Simulation summary

We ran r2SCAN on an interstitial argon atom in IrSi in No. 62 (most stable site, Ar next to 4 Ir and 5 Si, host Si/Ir displaced off the lattice sites) (remark: rough, from a coarse k-mesh) and found that its trace of the relaxation volume tensor is 30.3 Å³.